Calculated properties

- BH2* on Ir(111) at an acac precoverage of 3.1 nm⁻², 1.61 nm² cell, acac: acetylacetonate: rev-vdW-DF2 (remark: the layer rearranges into a lower form than its reference; an adsorbed state may be short-lived; the layer has a lower arrangement that the search missed; the search may have missed a lower arrangement of the layer) shortest bond from adsorbate B to surface Ir 2.10 Å, shortest bond from adsorbate H to surface Ir 1.64 Å, longest B-H bond length within the adsorbate 1.50 Å